Formula	Symmetry	Case	Theory	Remark	ΔE_sub [eV]
CaNi4Si6	I-42m, no. 121	Sb-on-Si substitution (8-fold site), on 1 of 18 sublattice sites	DFT-LDA	doubtful: it includes the strain energy of another functional's geometry	1.2
Cd3HgSe2Te2	Amm2, no. 38	As-on-Te substitution, on 1 of 8 sublattice sites	hybrid DFT (HSE06)	doubtful: it includes the strain energy of another functional's geometry	1.8
WZn6	Fm-3m, no. 225	Mo-on-W substitution, on 1 of 4 sublattice sites	DFT-LDA	doubtful: it includes the strain energy of another functional's geometry	-0.4
Al7As4P3	P1, no. 1	S-on-As substitution (site 4 of 4), on 1 of 8 sublattice sites	optB86b-vdW	doubtful: it includes the strain energy of another functional's geometry	-0.1
magnesium orthosilicate	Fd-3m, no. 227	Sb-on-Mg substitution, on 1 of 16 sublattice sites	DFT (r2SCAN)	-	8.4
Sr2Ca2Au	C2/m	Y substituting for Sr, 1 in 12	DFT (r2SCAN)	doubtful: the cells may differ in a second way, such as a distortion that only some of them made, so their differences needn't come from the stated change	0.3
Sc4Au3Sn	R-3m	Ge substituting for Sn, 1 in 4	DFT (PBEsol)	-	-0.3
B4Ir4Y	P42/n, no. 86	O-on-B substitution, on 1 of 16 sublattice sites	hybrid DFT (HSE06)	doubtful: it includes the strain energy of another functional's geometry	-0.1